Computed values

| formula | theory | Al-C separation at the saddle point for the dissociating bond [angstrom] | imaginary frequency of the transition state (magnitude, rigid slab) [1/cm] | transition-state net Bader charge of the adsorbate [e] | zero-point energy correction to the forward activation energy [eV] |
|---|---|---|---|---|---|
| dissociation of adsorbed Al(CH3)2 into adsorbed Al(CH3) and CH3 on the Al-terminated RuAl(100) surface | rev-vdW-DF2 | 3.56 | 32 | -1.17 | -0.03 |